Crystal  Symmetry  Case  Method  Remark  Result
Si2CGe  I-42d  (110) surface, 8.8 Å film  r²SCAN  doubtful: the gap is so narrow that the bands may be crossed or inverted  calculated smallest valence-to-conduction band gap at the same k-point 0.336 eV
corundum-type In2O3(0001)  -  slab thickness = 4.9 Å  rev-vdW-DF2  doubtful: it includes the strain energy of another functional's geometry  E_surf 1.33 J m-2